Calculated properties

1. second intermediate in the aqueous oxidation of the Ge-Ge bond of GeH(GeH3)(OH)-GeH3 (a cluster model of germanium) by peracetic acid, 3 further explicit waters, etchant at 1 mol/L, multistep oxidation; at this point: adduct: ωB97M-V/SMD//B3LYP-D4 Ge-Ge Wiberg bond order (bond to the leaving group) 0.97, intrinsic atomic orbital charge on the central Ge 0.52 e, intrinsic atomic orbital charge on the leaving Ge 0.29 e
2. unsupported 5-cation-layer Hf0.5Zr0.5O2 (101) slab cleaved from the tetragonal P42/nmc phase, indexed on a 3.6 × 3.6 × 5.2 Å cell, Hf and Zr in alternate planes, in-plane lattice relaxed, with areas as cut, bare: r2SCAN+rVV10 (remark: not checked against measurements) spacing between cation layers 1 and 2 (counted from the face with the higher vacuum level) 3.021 Å, spacing between cation layers 2 and 3 (counted from the face with the higher vacuum level) 3.091 Å, spacing between cation layers 3 and 4 (counted from the face with the higher vacuum level) 3.090 Å, spacing between cation layers 4 and 5 (counted from the face with the higher vacuum level) 3.006 Å